First-principles data

monoclinic CdZn₃Se₂Te₂ (Pm, no. 6), under 1 GPa by PBEsol => cell volume per atom 26 Å3/atom
HfSi6C7 (R3m) by PBE => cell volume per atom 11 Å3/atom